Calculated properties

At the HSE06 on r²SCAN geometries level, an O atom (bonded to 2 In, 1 Ga and 1 Zn; to 1 In, 1 Ga and 1 Zn without the defect; 3.41 Å from the defect) at interstitial H (charge +1; as a hydroxyl; nearest metals Zn at 2.6 Å, In at 2.6 Å, In at 2.7 Å, Ga at 3.3 Å and Ga at 3.6 Å) in reduced-density amorphous InGaZnO4 (ρ = 4.75 g cm⁻³) (remark: such values missed their lab check; a learned potential made the glass; includes a lasting rearrangement of the glass) shows a ¹⁷O NMR quadrupolar coupling parameter C_Q of 3.20 MHz.

At the LAK on r²SCAN geometries level, an O atom (bonded to 1 In, 1 Ga and 2 Zn; 2.79 Å from the defect) at an O vacancy holding two H (charge +2; as one H on metal and a hydroxyl; the missing O was bonded to 1 In, 1 Ga and 2 Zn; nearest metals Zn at 1.7 Å, Ga at 2.0 Å, Zn at 2.1 Å, In at 3.0 Å and Ga at 3.4 Å) in amorphous mixed oxide of indium, gallium and zinc in the atomic proportions 3:1:2 (remark: such values missed their lab check; a learned potential made the glass; includes a lasting rearrangement of the glass) shows a ¹⁷O NMR quadrupolar coupling parameter C_Q of -2.72 MHz.